First-principles data

rock salt HfN [Fm-3m], point defect Pd_Hf, 1 in 16 by r2SCAN => length of lattice vector a 4.542 Å, average of the 6 shortest interatomic distances from the doping site 2.436 Å, atomic volume change ΔΩ/Ω0 1.122 %
LiSc2NbO6 [R3] by B3PW91 => calculated largest energy gap near the Fermi level 5.798 eV, calculated electronic gap between occupied and empty levels 5.798 eV
Cd6SSe2Te3 [P-4m2], neutral point defect S_i, 24-atom cell, from the pure elements by TM (remark: doubtful: it includes the strain energy of another functional's geometry) => formation energy E_f 0.71 eV
LaAgCuZn3 [P-6m2], neutral point defect V_Zn, 36-atom cell, from the pure elements by r²SCAN+SOC (remark: doubtful: it includes the strain energy of another functional's geometry) => formation energy E_f 1.30 eV
PdNiAuIn2 [P3m1] by PBEsol => C33 231.3 GPa, C44 28.68 GPa, VRH Poisson's ratio 0.375, longitudinal acoustic velocity (polycrystalline average) 3.907 km/s, isotropic aggregate VS 1.748 km/s, Debye temperature ΘD from the average sound velocity 224.7 K
Mo3Co2NiSi3 [P3m1], (11-20) surface plane, 5.7 Å film by PET-OMat-S (machine-learned potential) => surface energy σ 1.84 J/m^2
GaB2P3 [Imm2], (100) surface, 8.4 Å film by r2SCAN => surface energy σ 1.21 J/m^2
NbNiSi [P4/nmm] by r²SCAN+rVV10 => average volume per atom 13.4 Å3/atom